HSE06 hybrid DFT gives Ti3Fe2Pt (P4/mmm) a calculated E_gap of 0.00 eV. CAM-B3LYP predicts that Mg3Cd3S2Se4 (P3m1, trigonal) (uniaxial [11-20] strain of -2%) has a calculated E_gap of 4.81 eV.